transition-state theory on ωB97M-V//r²SCAN+rVV10 predicts that the reaction N-H* + Hf(NMe2)4 → N-Hf(NMe2)3* + HNMe2 (Hf(NMe2)4 = tetrakis(dimethylamido)hafnium) at a full inhibitor layer of 1,2,4-triazole (bound by triazole + NH2* → C2H2N3* + NH3; 3.4 per nm²), less one molecule per cell, on amorphous Si3N4 with 4.3 NH2 and 4.3 NH per nm² (1.16 nm² cell, gas at 10 Pa) (remark: not checked against measurements; its edge-sharing tetrahedra may be unusually reactive; one patch of a glass that a learned potential made; the slab has a lower form; with estimated vibrations) has a kB T² d ln k/dT for the reaction from the adsorbed state at 250 °C of 1.34 eV, a log10 of the first-order rate constant for reaction of the adsorbed species, in s⁻¹, at 250 °C of 0.2, a log kb (base 10, backward reaction, s⁻¹) at 250 °C of 12.5 and a log10 γ (γ = reaction probability per collision) at 250 °C of -7.7.
B2GP-PLYP-D3(BJ)//ωB97X-D3(BJ) gives the polar dissociation of an isolated CH₂CHO molecule by electron impact to isomerized CHCHO⁺ and H⁻ (parent molecule: vinoxy radical) (remark: not checked against measurements) a 0 K thermochemical threshold energy of 10.41 eV.
RPBE on r²SCAN+rVV10 geometries predicts that a zero-bias junction of w-Al₀.₇₅Sc₀.₂₅N(0001) with Ta-terminated TaC(111) on both sides (film thickness 8 cation planes, less abundant cation ordered in zigzag chains, rock-salt-structured TaC strained in-plane to match the film, atomically sharp interfaces, single-domain state) (remark: not checked against measurements) has an out-of-plane electric field in the film (negative when opposite to the polarization) of -4.8 MV/cm.
r²SCAN + Landauer transport gives the fcc Ir(111) / 15 atomic planes of Ta-terminated rock-salt TaN(111) / fcc Ir(111) junction (listed from the bottom up, matched at 4:3:4 surface cells, strained by up to 0.7%, each crystal's close-packed rows turned from the last one's by 30° then 30°, the two leads aligned) (remark: this method missed its lab check on sharp joins of pure metals; an idealized interface; a lower structure may exist) a resistance–area product (RA) of 2.11 fΩ m², a mean reflection coefficient for electrons of 79.9 % and a G/A (Landauer) of 0.3783 ×10¹⁵ S/m².